First-principles data

When AsPO5 (P212121) is calculated with DFT (r2SCAN), the net magnetic moment μ is 0.00 μB/atom.
When MnCu4In (P63mc) is calculated with r2SCAN+DMFT at 600 K with a fixed double counting, the percentage of magnetic-ion-derived states at the poorer edge of the DMFT gap Eg, reported as 0 if Eg is zero or set by a wide band is 0.00 % and the average long-lived magnetic moment of the Mn atoms from DMFT is 3.71 μ_B.